Simulation summary

Formula  Space group  Functional  Remark  V/N [Å³ per atom]
Fr5Br4I  Immm  PBEsol  -  51.3
La4Ag2As4SO  Cm  HSE06  -  24.3
orthorhombic Sr2CaMgCl8  Immm  r2SCAN  -  29.1
Co2Ni2PdSi10  Imm2  PET-OMat-S (machine-learned potential)  -  13.6
rhombohedral RbTlI2  R-3m  r2SCAN  -  47.3
hexagonal MnCuGa  P-62m  r2SCAN  -  13.5
cubic W3Au  Fm-3m  r2SCAN  -  16.4
rhombohedral CoCuO3  R-3  CHGNet 0.3.0 (machine-learned potential)  -  9.4
SrAgAuSiTe3Se  P1  r2SCAN  -  30.4
rhombohedral Pt2AuCu  R-3m  PET-OMAD-S (machine-learned potential)  -  14.7
PuOsB4  Cmmm  CHGNet 0.3.0 (machine-learned potential)  not the ground state  10.3
Cs2AgBiI6 double perovskite  -  PET-MAD-S 1.6 (machine-learned potential)  -  44.2